Simulation summary

K5NaSb2 in P3m1 was studied in r2SCAN meta-GGA, where its computed bandgap equals 0.7 eV.

Al3BP4 in P-43m was studied in GGA-PBE, where its atomic volume equals 18 A^3/atom.

A nanosheet of LiSbSe2 (+1% in-plane biaxial strain) was studied in PBE+D3, where its EA equals 4.7 eV.

Within GGA-PBEsol, a neutral vacant N site (Va_N) (site 4 of 5) in Al3N8Sc5 in #187 (48-site supercell) is found to have a computed largest energy gap near the Fermi level of 0.929 eV and a computed energy separation between the highest filled and lowest empty states of 0.000 eV.